At the r2SCAN+rVV10 level, FeS$_4$Ta$_2$ in #164 shows a geometric thickness of one layer (without vdW radii) of 9.34 Å, a lattice strain on going from bulk to free-standing monolayer of 0.0 %, an interlayer spacing in the crystal of 12.30 Å and a min. interlayer contact length of 3.52 Å.
At the r2SCAN+rVV10 level, arsenic trioxide in #4 (layer: kind 1 of 2) shows a geometric thickness of one layer (without vdW radii) of 2.15 Å, an interlayer spacing in the crystal of 4.35 Å and a min. interlayer contact length of 2.77 Å.
At the r2SCAN+rVV10 level, Ca2AuSi in R3m shows a geometric thickness of one layer (without vdW radii) of 3.59 Å, a lattice strain on going from bulk to free-standing monolayer of 1.6 %, an interlayer spacing in the crystal of 7.41 Å and a min. interlayer contact length of 4.32 Å.
At the r2SCAN+rVV10 level, CuNb$_4$Se$_6$Te$_2$ in #12 shows a geometric thickness of one layer (without vdW radii) of 10.13 Å, a lattice strain on going from bulk to free-standing monolayer of 0.0 %, an interlayer spacing in the crystal of 13.23 Å and a min. interlayer contact length of 3.82 Å.
According to r2SCAN+U+rVV10, TiOBr in Pmmn has a geometric thickness of one layer (without vdW radii) of 5.61 Å, a lattice strain on going from bulk to free-standing monolayer of 0.0 %, an interlayer spacing in the crystal of 8.51 Å and a min. interlayer contact length of 3.88 Å.
According to r2SCAN+rVV10, Ba$_8$CuPd$_3$ in #166 has a geometric thickness of one layer (without vdW radii) of 3.35 Å, a lattice strain on going from bulk to free-standing monolayer of 0.2 %, an interlayer spacing in the crystal of 7.26 Å and a min. interlayer contact length of 4.63 Å.
At the r2SCAN+U+rVV10 level, Br$_4$MnV in #10 shows a geometric thickness of one layer (without vdW radii) of 3.05 Å, a lattice strain on going from bulk to free-standing monolayer of 0.0 %, an interlayer spacing in the crystal of 6.23 Å and a min. interlayer contact length of 3.87 Å.
According to r2SCAN+rVV10, BCoY in #129 has a geometric thickness of one layer (without vdW radii) of 4.44 Å, a lattice strain on going from bulk to free-standing monolayer of -0.4 %, an interlayer spacing in the crystal of 7.58 Å and a min. interlayer contact length of 3.93 Å.
At the r2SCAN+rVV10 level, ISSr in #12 shows a geometric thickness of one layer (without vdW radii) of 7.38 Å, an interlayer spacing in the crystal of 10.61 Å and a min. interlayer contact length of 4.26 Å.
At the r2SCAN+rVV10 level, UH8C14O6 in C2/m shows a geometric thickness of one layer (without vdW radii) of 3.32 Å, an interlayer spacing in the crystal of 4.25 Å and a min. interlayer contact length of 2.33 Å.
At the r2SCAN+rVV10 level, La2BC in C2/m shows a geometric thickness of one layer (without vdW radii) of 3.42 Å, an interlayer spacing in the crystal of 6.97 Å and a min. interlayer contact length of 4.47 Å.
At the r2SCAN+rVV10 level, C$_7$H$_4$BClF$_3$KO in #14 shows a geometric thickness of one layer (without vdW radii) of 16.44 Å, an interlayer spacing in the crystal of 17.89 Å and a min. interlayer contact length of 2.59 Å.
According to r2SCAN+rVV10, SrHPO3·H2O in P21/c has a geometric thickness of one layer (without vdW radii) of 5.90 Å, an interlayer spacing in the crystal of 7.03 Å and a min. interlayer contact length of 1.71 Å.
According to r2SCAN+rVV10, Bi$_2$Ge$_3$Te$_6$ in #166 has a geometric thickness of one layer (without vdW radii) of 17.88 Å, a lattice strain on going from bulk to free-standing monolayer of -0.2 %, an interlayer spacing in the crystal of 20.90 Å and a min. interlayer contact length of 3.93 Å.
At the r2SCAN+rVV10 level, FeNb$_2$Se$_6$ in #12 shows a geometric thickness of one layer (without vdW radii) of 3.87 Å, an interlayer spacing in the crystal of 6.31 Å and a min. interlayer contact length of 3.53 Å.
According to r2SCAN+U+rVV10, Cl$_2$CrFeO$_2$ in #25 has a geometric thickness of one layer (without vdW radii) of 5.14 Å, a lattice strain on going from bulk to free-standing monolayer of 0.0 %, an interlayer spacing in the crystal of 7.77 Å and a min. interlayer contact length of 3.64 Å.
According to r2SCAN+U+rVV10, CoSeO3·H2O in P2_1/c has a geometric thickness of one layer (without vdW radii) of 3.88 Å, an interlayer spacing in the crystal of 6.39 Å and a min. interlayer contact length of 3.03 Å.
At the r2SCAN+rVV10 level, BMnY in #129 shows a geometric thickness of one layer (without vdW radii) of 4.78 Å, a lattice strain on going from bulk to free-standing monolayer of -0.8 %, an interlayer spacing in the crystal of 7.94 Å and a min. interlayer contact length of 3.96 Å.
At the r2SCAN+rVV10 level, Cu2TcCl6 in R-3 shows a geometric thickness of one layer (without vdW radii) of 2.80 Å, an interlayer spacing in the crystal of 5.74 Å and a min. interlayer contact length of 3.55 Å.
According to r2SCAN+rVV10, CuP$_{15}$ in #2 has a geometric thickness of one layer (without vdW radii) of 8.95 Å, an interlayer spacing in the crystal of 10.53 Å and a min. interlayer contact length of 3.34 Å.
According to r2SCAN+rVV10, vanadium ditelluride in #12 has a geometric thickness of one layer (without vdW radii) of 3.60 Å, an interlayer spacing in the crystal of 6.40 Å and a min. interlayer contact length of 3.68 Å.
According to r2SCAN+rVV10, Ni$_2$PdTe$_6$ in #162 has a geometric thickness of one layer (without vdW radii) of 2.76 Å, a lattice strain on going from bulk to free-standing monolayer of -2.8 %, an interlayer spacing in the crystal of 5.24 Å and a min. interlayer contact length of 3.34 Å.
According to r2SCAN+rVV10, scandium monoselenide in #63 has a geometric thickness of one layer (without vdW radii) of 3.41 Å, an interlayer spacing in the crystal of 6.54 Å and a min. interlayer contact length of 3.71 Å.
According to r2SCAN+rVV10, Mo$_2$Se$_6$Ta in #12 has a geometric thickness of one layer (without vdW radii) of 3.64 Å, a lattice strain on going from bulk to free-standing monolayer of 0.0 %, an interlayer spacing in the crystal of 6.54 Å and a min. interlayer contact length of 3.74 Å.
At the r2SCAN+U+rVV10 level, MgV2Cl6 in C2/m shows a geometric thickness of one layer (without vdW radii) of 2.78 Å, a lattice strain on going from bulk to free-standing monolayer of 0.0 %, an interlayer spacing in the crystal of 5.80 Å and a min. interlayer contact length of 3.68 Å.
At the r2SCAN+rVV10 level, GeScTe$_3$ in #11 shows a geometric thickness of one layer (without vdW radii) of 7.01 Å, an interlayer spacing in the crystal of 10.26 Å and a min. interlayer contact length of 3.90 Å.
At the r2SCAN+rVV10 level, Ba$_2$Pd$_2$Zn in #166 shows a geometric thickness of one layer (without vdW radii) of 5.07 Å, a lattice strain on going from bulk to free-standing monolayer of 0.6 %, an interlayer spacing in the crystal of 9.74 Å and a min. interlayer contact length of 4.59 Å.
According to r2SCAN+rVV10, C$_6$H$_4$Cl$_2$N$_2$NiS in #51 has a geometric thickness of one layer (without vdW radii) of 10.71 Å, a lattice strain on going from bulk to free-standing monolayer of 0.0 %, an interlayer spacing in the crystal of 8.71 Å and a min. interlayer contact length of 2.55 Å.
At the r2SCAN+rVV10 level, Zr3NbTe8 in R-3m shows a geometric thickness of one layer (without vdW radii) of 3.64 Å, a lattice strain on going from bulk to free-standing monolayer of 0.2 %, an interlayer spacing in the crystal of 7.02 Å and a min. interlayer contact length of 4.05 Å.
At the r2SCAN+rVV10 level, Ti2TeSe3 in Pm shows a geometric thickness of one layer (without vdW radii) of 3.31 Å, a lattice strain on going from bulk to free-standing monolayer of 0.0 %, an interlayer spacing in the crystal of 6.32 Å and a min. interlayer contact length of 3.68 Å.
According to r2SCAN+rVV10, SrV2F12 in P-4m2 has a geometric thickness of one layer (without vdW radii) of 7.79 Å, a lattice strain on going from bulk to free-standing monolayer of 0.0 %, an interlayer spacing in the crystal of 8.03 Å and a min. interlayer contact length of 2.90 Å.
According to r2SCAN+rVV10, Nb$_2$S$_5$SeW in #8 has a geometric thickness of one layer (without vdW radii) of 3.26 Å, a lattice strain on going from bulk to free-standing monolayer of 0.0 %, an interlayer spacing in the crystal of 6.16 Å and a min. interlayer contact length of 3.46 Å.